Computed values

When a two-dimensional structure of TiBi (P4/nmm, tetragonal) (2 layers) is calculated with LDA, the density of electronic states g(E) within roughly 0.2 eV on either side of the Fermi level is 0.827 states/eV per atom. We ran r²SCAN on In3BiTe4 (I4/mmm) and found that its density of electronic states g(E) within roughly 0.2 eV on either side of the Fermi level is 0.503 states/eV per atom. When a (11-20)-oriented surface of Ti4AuZnC2 (P-6m2, hexagonal) (4.5 Å film) is calculated with PBEsol, the density of electronic states g(E) within roughly 0.2 eV on either side of the Fermi level is 0.840 states/eV per atom. We ran BEEF-vdW on a (10-10)-oriented surface of Zr3IrGa5 (P-62m, hexagonal) (11.5 Å film) and found that its density of electronic states g(E) within roughly 0.2 eV on either side of the Fermi level is 0.306 states/eV per atom. When a (11-20)-oriented surface of BaNi2Si (R-3m, rhombohedral) (12.0 Å film) is calculated with r²SCAN, the density of electronic states g(E) within roughly 0.2 eV on either side of the Fermi level is 0.617 states/eV per atom. When NbRh5In4 (P4/mmm, tetragonal) is calculated with WC, the density of electronic states g(E) within roughly 0.2 eV on either side of the Fermi level is 0.566 states/eV per atom. We ran r²SCAN on a (100)-oriented surface of TaRhNiCu (I-4m2, tetragonal) (5.7 Å film) and found that its density of electronic states g(E) within roughly 0.2 eV on either side of the Fermi level is 0.921 states/eV per atom. When a (110)-oriented surface of VAu3 (P4/nmm, tetragonal) (4.4 Å film) is calculated with HSE06, the density of electronic states g(E) within roughly 0.2 eV on either side of the Fermi level is 0.440 states/eV per atom.